Calculated properties

According to DFT (PBE), tetragonal cadmium hafnium tin oxide (Cd₂HfSnO₆) (No. 83) has an electron effective mass of 0.22 m_e.